Simulation summary

Q: What does B2GP-PLYP-D3(BJ)//ωB97X-D3(BJ) give for gaseous Hf(NH3) (name: amminehafnium) (remark: not checked against measurements; spin-contaminated)?
A: The vertical ionization energy is 5.35 eV and the adiabatic ionization energy is 5.27 eV.

Task: estimate the LAK ΔSCF on r2SCAN geometries result for a Zn atom (neighbours O at 1.97, 1.98, 2.16 and 2.33 Å; H at 1.68 Å; nearest metal Zn at 2.85 Å; 1.68 Å from the defect) at interstitial H (charge -1; as H on metal; nearest metals Zn at 1.7 Å, Zn at 1.9 Å, Zn at 2.1 Å, Ga at 2.7 Å and Zn at 2.7 Å) in low-density a-InGaZnO₄ (ρ = 5.53 g/cm³) (remark: not checked against measurements; a learned potential made the glass; usually not the lowest form at this charge; without the cell's charged background, about 0.2 eV higher per unit of positive charge).
Answer: core-level Zn 2p binding-energy shift (relative to its element's mean in the defect-free film) -0.27 eV

Q: What does ωB97M(2)//PBE0-D3(BJ) give for the gas-phase reaction Hf(MeCp)(OiPr)3 → Hf(MeCp)(OH)(OiPr)2 + propene (remark: not checked against measurements)?
A: The reaction enthalpy at 298 K is 74.8 kJ/mol.

Q: What does DFT (r2SCAN) give for Ni substituting for Ru at the Σ3 (112)[1-10] symmetric tilt grain boundary in CsCl-type RuAl (substituting on the most open Ru site, one solute atom per 0.87 nm²) (remark: not checked against measurements; the host has moments that may be an artifact)?
A: The segregation energy from a substitutional site in bulk RuAl (negative if bound) is 0.21 eV.

Task: estimate the rev-vdW-DF2 result for the reaction Ir(Cp)* → Ir* + (Cp)* on Al/Ir-terminated IrAl(110) (remark: this method missed its lab check; DFT didn't follow the whole path).
Answer: activation barrier from the adsorbed reactant 1.54 eV

Q: What does r2SCAN+rVV10//rev-vdW-DF2 give for Ti(NH)Br₂* dissociation into TiBr₂* and NH* on the N/Ti-terminated TiN(100) surface (remark: this method puts whole depositions too far uphill)?
A: The reaction energy (each species adsorbed separately) is 1.96 eV.

Task: estimate the r2SCAN+rVV10 result for interstitial C at the coincidence interface of Si-terminated CoSi2(111) with two sheets of graphene (one solute atom per 1.10 nm², matched at 3:7 surface cells, rotated by 10.9°, graphene strained by 0.1% and 0.1%) (remark: the same calculation in r2SCAN missed its lab check; an idealized interface, with no sites tried inside the graphene).
Answer: Rice-Wang change in the work of separation per solute atom (negative if embrittling) (solute on the CoSi2 fracture surface) 0.02 eV and change in the work of separation per area (solute on the CoSi2 fracture surface) 0.00 J/m²

Task: estimate the r2SCAN ΔSCF on r2SCAN+rVV10 geometries result for a C atom (bonded to 2 O and C, and to O of the surface) of intact adsorbed CF3COOH on hydroxylated m-HfO₂(-111) with terminal and bridging OH coverages of 2.3 and 2.3 nm⁻² (coverage 0.76 per nm²) (remark: not checked against measurements; at best metastable, as a reacted form is lower; a bond of the surface opens).
Answer: core-level C 1s binding-energy shift (relative to C bonded to 2 O and C in gaseous CF3COOH) -1.90 eV, initial-state part of the C 1s shift (relative to C bonded to 2 O and C in gaseous CF3COOH) 0.20 eV and final-state (screening) part of the C 1s shift (relative to C bonded to 2 O and C in gaseous CF3COOH) -2.10 eV

Q: What does rev-vdW-DF2 give for a 5-layer stack of WSe2 in AbA BcB CbC BaB AbA stacking (sites lettered from the bottom, anions in capitals) (remark: not checked against measurements)?
A: The lattice constant (fixed at the lone layer's) is 3.299 Å, the interlayer binding energy (per interface) is 22.79 meV/Å², the electrostatic potential step (vacuum above minus below) is -106.5 mV and the out-of-plane 2D polarization (positive upward) is -0.943 pC/m.

Q: What does DFT (r2SCAN) give for Hᵢ in tungsten hemicarbide (W₂C) (P-31m) (most stable site, H next to 6 W and 2 C) (remark: rough, from a coarse k-mesh)?
A: The relaxation volume is 1.0 Å³.

Q: What does ωB97M-V//r2SCAN+rVV10 give for the reaction Ru(CO)3(dmbd·H)* + H2 → RuH(CO)3(dmbd·H)* + H* (with that H on an atom that held the fragment) on amorphous Ta2O5 with 4.7 OH per nm², carrying the product of O-H* + Ru(dmbd)(CO)3 → O-Ru(CO)3(dmbd·H)* (1.27 nm² cell) (remark: not checked against measurements; one patch of a glass that a learned potential made; the precursor's own reaction is doubtful; the saddle may be that of another motion; the slab has a lower form)?
A: The activation barrier (from the adsorbed state) is 0.87 eV and the transition-state energy (relative to the separated reactants) is 0.74 eV.

Task: estimate the r2SCAN on r2SCAN+rVV10 geometries result for an F atom (bonded to W, and to Ni of the surface) of intact adsorbed WF6 on bare NiSi(010), in the setting Pnma, whose b is the shortest axis (coverage 0.89 per nm²) (remark: the thin slab distorts; the surface is metastable, as it has a lower form; partly dissociated, with a bond stretched by over 18%; at best metastable, as a reacted form is lower).
Answer: Bader charge of F (ground state) -0.67 e, Bader charge of F (with the core hole, counting its charge) -0.03 e and adsorbate's gain of Bader electrons with the core hole (which overstates the charge transfer) 0.68

Q: What does r2SCAN+rVV10 give for the ligand transfer O* + Hhfac → O-H* + hfac*, which hands hfac to a top Ni atom (originally bonded to 5 O) on NiO (100) surface, no adsorbates (1.38 nm² cell) (remark: not checked against measurements; no saddle was found; the barrier from the intact adsorbed state is unknown)?
A: The activation barrier (from the start of the path) is 0.00 eV.

Task: estimate the DFT (r2SCAN) result for interstitial N at the coincidence interface of tetragonal MoSi2(110) with Si-terminated 3C-SiC(111) (one solute atom per 0.71 nm², matched at 4:9 surface cells, rotated by 0.1°, SiC strained by -2% and -2.3%) (remark: not checked against measurements; an idealized interface, with no sites tried inside the SiC; includes a transfer of charge that parted faces wouldn't have).
Answer: free-surface segregation energy from an interstitial site in bulk MoSi2 (negative if bound) (solute on the SiC fracture surface) -4.66 eV

Q: What does r2SCAN on r2SCAN+rVV10 geometries give for the reaction Si-O + HCl → Si-Cl + H-O of one molecule with one Si-O bond in SiO₂ in non-crystalline form (at one 1.63 Å bond picked for a low transition state, with the attacked Si bonded to 4 O, and the leaving O to 2 Si at an angle of 122° to the bond) (remark: not checked against measurements; a learned potential made the glass)?
A: The energy of the molecule beside the bond before it reacts (relative to the free gas and the empty glass) is -0.23 eV.

Q: What does rev-vdW-DF2 give for *CH₂CCHCCH + *O → *CHCCHCCH + *OH on Mo(321) (remark: not checked against measurements)?
A: The reaction energy (each species adsorbed separately) is 0.31 eV.

Task: estimate the ωB97M-V//ωB97X-D3(BJ) result for the gas-phase DEA reaction PbS₂ + e⁻ → PbS⁻ + S (remark: not checked against measurements).
Answer: thermochemical threshold energy at 0 K 0.69 eV

Q: What does DD-RSH-CAM give for Hᵢ in 2H-molybdenum(IV) selenide (P6₃/mmc)?
A: The distance from the H atom to its nearest neighbour, Mo (charge 0) is 1.82 Å and the distance from the H atom to its nearest neighbour, Mo (charge -1) is 1.78 Å.

Q: What does PBE0-D3(BJ)/SMD//B3LYP-D4 give for nucleophilic cleavage of the Ge–H bond in GeH₂(GeH₃)–H (a cluster model for Ge) by the F⁻ anion in aqueous media (3 further explicit waters, etchant at 1 mol/L, direct path with no adduct) (remark: this method missed its lab check)?
A: The Gibbs energy of the reactant complex relative to the separated reactants (25 °C) is 32.4 kJ/mol, the Gibbs energy of the transition state relative to the separated reactants (Ge-F forms, Ge-H breaks and H transfer, 25 °C) is 166.9 kJ/mol and the Gibbs energy of the product complex relative to the separated reactants (25 °C) is 64.3 kJ/mol.

Task: estimate the B2GP-PLYP-D3(BJ)//ωB97X-D3(BJ) result for the gas-phase dissociative ionization e⁻ + Al(vinyl) → Al⁺ + C2H3 + 2 e⁻ (remark: not checked against measurements).
Answer: thermochemical threshold energy at 0 K 9.29 eV

Q: What does B2GP-PLYP-D3(BJ)//ωB97X-D3(BJ) give for the gas-phase dissociative ionization e⁻ + SeH(NMe2) → SeH⁺ + NMe2 + 2 e⁻ (remark: not checked against measurements)?
A: The thermochemical threshold energy at 0 K is 11.72 eV.

Q: What does DFT (PBEsol) give for the band of the Si-H stretch of SiH2 bonded to C and Ge (2 modes per cell) at the reacting site after the step SiH3CH3(g) → SiH2CH3* + H* (at two bonded surface atoms (bare Ge and bare Ge)) on H/Ge(110) (H-capped everywhere but the reacting site) (1.4 nm² cell) (remark: the product may have lower forms)?
A: The mean length of the stretching bonds is 1.501 Å.

Q: What does DFT (r2SCAN) give for an O atom (bonded to 2 In and 2 Zn; 3.82 Å from the defect) at interstitial H (charge +1; as a hydroxyl; nearest metals Zn at 2.5 Å, Zn at 2.6 Å, Zn at 2.6 Å, Zn at 2.7 Å and Zn at 2.7 Å) in amorphous In-Zn oxide (In:Zn = 1:1) (remark: not checked against measurements; a learned potential made the glass; the structure isn't a minimum in HSE06; includes a lasting rearrangement of the glass; without the cell's charged background, about 0.2 eV higher per unit of positive charge; with the core hole its sign may differ)?
A: The initial-state O 1s binding-energy shift (relative to its element's mean in the defect-free film) is -0.18 eV and the initial-state O 1s binding-energy shift (relative to the same atom without the defect) is -0.03 eV.

Task: estimate the PBEsol ΔSCF on HSE06 geometries result for a Zr atom (bonded to 7 O at 2.02 to 2.43 Å; 0.4 Å into the amorphous ZrO2 from the interface) in a stack of ZrO₂ on Al₂O₃ (both amorphous) (remark: atoms' shifts narrowly missed their lab check; one small model of the interface).
Answer: core-level Zr 3d binding-energy shift (relative to the mean line inside the amorphous ZrO2) 0.37 eV, initial-state part of the Zr 3d shift (relative to the mean line inside the amorphous ZrO2) 0.26 eV and final-state (screening) part of the Zr 3d shift (relative to the mean line inside the amorphous ZrO2) 0.11 eV

Q: What does RPBE//r2SCAN+rVV10 give for the reaction Ru(acac)* + Hacac(g) → Ru(acac)2* + 0.5 H2(g) at the added Ru atom (originally bonded to 3 Ru) on Ru(0001) (one adatom) (1.57 nm² cell) (remark: not checked against measurements; its electronic state is in doubt)?
A: The reaction energy of the ligand's uptake is 1.19 eV.

Q: What does LAK give for AlB2-type NbB2 (P6/mmm) (remark: not checked against measurements)?
A: The ballistic conductance per area (across the (0001) plane) is 1.27 ×10¹⁵ S/m², the ballistic conductance per area (across the (10-10) plane) is 1.25 ×10¹⁵ S/m², the ballistic conductance per area (across the (11-20) plane) is 1.26 ×10¹⁵ S/m², the ballistic conductance per area (across the (10-11) plane) is 1.25 ×10¹⁵ S/m² and the ballistic conductance per area (mean over all planes) is 1.26 ×10¹⁵ S/m².

Q: What does ωB97M-V/SMD//B3LYP-D4 give for the third transition state in the aqueous cleavage of the Si-N bond of Si(NH2)2(OH)-NHSiH3 (a cluster model of silicon nitride) by H3PO4 with H3O⁺ (3 further explicit waters, etchant at 1 mol/L, its parts already together, associative path; at this point: H transfer)?
A: The Si-N Wiberg bond order (bond to the leaving group) is 0.47, the intrinsic atomic orbital charge on the central Si is 1.81 e and the intrinsic atomic orbital charge on the leaving N is -0.94 e.

Task: estimate the r2SCAN+rVV10 result for one Ta atom on free-standing monolayer 1H-WSe2 with O in place of one Se of the upper face (remark: this method missed its lab check; the highest hop lies on one face, not in the crossing).
Answer: energy relative to the free atom (at the transition state for passing through) -1.40 eV, energy relative to bulk Ta (at the transition state for passing through) 6.90 eV and energy relative to an adatom on the pristine sheet (at the transition state for passing through) 0.59 eV

Task: estimate the DFT (r2SCAN) result for B at the Σ9 (221)[1-10] symmetric tilt grain boundary in fcc Cu (one solute atom per 0.77 nm²) (remark: only its sign was checked against measurements).
Answer: Rice-Wang change in the work of separation per solute atom (negative if embrittling) (solute left where the cleavage finds it) 0.70 eV and change in the work of separation per area (solute left where the cleavage finds it) 0.15 J/m²

Q: What does PBE0-D3(BJ)//ωB97X-D3(BJ) give for gas-phase AsH₂ fragmenting into AsH and atomic hydrogen (remark: not checked against measurements)?
A: The bond dissociation energy at 0 K is 2.88 eV.

Task: estimate the harmonic transition-state theory on RPBE//rev-vdW-DF2 result for CCCCC* → CCC* + C2* on Si-terminated PtSi(011) (b < a < c) (remark: a much lower path may exist).
Answer: log10 of the forward rate constant in s⁻¹ (200 °C) -18.5, log10 of the forward rate constant in s⁻¹ (300 °C) -13.1 and log10 of the forward rate constant in s⁻¹ (400 °C) -9.2

Task: estimate the DFT (PBEsol) result for substitutional C (C_Pt) in the off-centre configuration in AlPt (P2₁3) (remark: not checked against measurements).
Answer: formation energy relative to that of C's most stable site (extreme Pt-rich limit, where a native defect costs no energy) 1.78 eV, formation energy relative to that of C's most stable site (extreme Al-rich limit, where a native defect costs no energy) 0.00 eV and formation energy relative to that of C's most stable site (chemical potentials midway between their two extremes) 0.68 eV